compound	space group	method	remark	result
monoclinic C<sub>9</sub>H<sub>10</sub>O<sub>4</sub>	P2<sub>1</sub>	r²SCAN+rVV10	-	n-type DOS effective mass 7.9 mₑ; N<sub>c</sub> at 300 K 5.6e+20 cm^-3; energy separation between the two lowest conduction bands 0.00 eV; m<sub>h</sub>* 46 mₑ; m<sub>dh</sub>* 22 mₑ; valence band effective density of states N<sub>v</sub> at 300 K 2.7e+21 cm^-3
Cs5LiSb2	P63/mmc	r²SCAN+rVV10	-	size of the Sb NMR quadrupolar coupling C<sub>Q</sub> 4.09 MHz; maximum antimony nuclear quadrupole resonance (NQR) frequency 1.23 MHz
Cd2AuPuO6	C2/m	r²SCAN	-	hole effective mass at 8 degrees from the crystallographic c direction 1.6 mₑ; m*<sub>h</sub>,b 3.6 mₑ; m<sub>h</sub>* (8° from a*) 8.9 mₑ
tetragonal CaRhSiN	P4/nmm	r²SCAN	metallic, and in good metals electrons carry most of the heat	electronic heat conductivity λ<sub>e</sub> at 300 K by the Wiedemann–Franz–Lorenz law 17 W/m·K; B/G 2.06; speed of sound (longitudinal) 6.57 km s⁻¹; speed of sound (transverse waves) 3.56 km s⁻¹; average sound velocity 3.98 km s⁻¹; Debye temperature 474 K; κ<sub>min</sub> 1.2 W/m·K